Calculated properties

formula  symmetry  case  method  result
LiTaCoGa  F-43m  carriers: electrons  PBEsol, with the gap widened to HSE06's  electronic permittivity with the gap widened to HSE06's 19.7; static permittivity with the gap widened to HSE06's 33.8
Sc3B3N  C2/m  spin-orbit: if heavy  phonons alone in r²SCAN, at 300 K  phonon-limited resistivity at 300 K in r2SCAN, with any correction for spin-orbit coupling 44.39 μΩ cm; mean free path of electrons at 300 K in r2SCAN, with any correction for spin-orbit coupling 7.6 nm
pyrite-type OsTe<sub>2</sub>  -  temperature: 600, bands: hse06  Boltzmann transport with scattering in proportion to the density of states (r²SCAN's bands fitted to HSE06's, without spin-orbit coupling)  Seebeck coefficient without doping at 600 K, with scattering in proportion to the density of states -352 μV/K
ThGe4S6  P-1  -  r²SCAN+rVV10  bulk modulus 20 GPa
Ta<sub>9</sub>B<sub>8</sub>  I-4m2  -  r2SCAN  energy of formation -0.82 eV/atom
ZnIn<sub>2</sub>TeS<sub>3</sub>  P2/m  -  ensemble Monte Carlo (on r²SCAN's valleys corrected by HSE06)  mean velocity of electrons over their first 50 nm at 100 kV/cm 1.23 10⁷ cm/s; drift velocity of electrons at 100 kV/cm 0.90 10⁷ cm/s
ZnGaNOF<sub>6</sub>  Pnma  -  r²SCAN+rVV10  volume 12.4 Å³/atom
TaNbO<sub>2</sub>I<sub>4</sub>  P1  -  r²SCAN+rVV10  net moment 0.00 μB/atom
Al<sub>5</sub>Sb<sub>4</sub>P  R3m  -  HSE06  computed least direct gap 0.95 eV; computed band gap with spin-orbit coupling 0.73 eV
orthorhombic Li3UF6  Cmcm  -  r²SCAN+U  shear modulus 42 GPa; Young's modulus 108 GPa
LiZrPdIn  F-43m  temperature: 600, bands: hse06, carriers: holes, doping: 19  phonons at Γ and the response to a field (r²SCAN)  static permittivity, as AMSET was given it 27.8; polar phonon's effective energy 26 meV
In7GaP8  F-43m  -  r²SCAN+rVV10  bulk modulus 72 GPa